{"formula": "(010)-oriented orthorhombic SrTaO₂N surface", "sg": "Cmcm", "xc": "r2SCAN+rVV10", "ionization potential (semilocal DFT) [eV]": 3.44, "electron affinity χ from a semilocal functional [eV]": 2.20}
{"formula": "(110)-oriented orthorhombic La₃AlO₆ surface", "sg": "Cmc2₁", "xc": "r2SCAN+rVV10", "ionization potential (semilocal DFT) [eV]": 5.03, "electron affinity χ from a semilocal functional [eV]": 0.34}
{"formula": "Sr-åkermanite (Sr₂MgSi₂O₇)", "case": "(001) surface, atoms: as cut", "xc": "r2SCAN+rVV10", "ionization potential (semilocal DFT) [eV]": 1.44, "electron affinity χ from a semilocal functional [eV]": -3.77}
{"formula": "NaPrO2", "sg": "I41/amd", "case": "(001) surface, against: Si", "xc": "r2SCAN+rVV10", "remark": "4f levels left out", "ionization potential (semilocal DFT) [eV]": 4.23, "electron affinity χ from a semilocal functional [eV]": 0.33}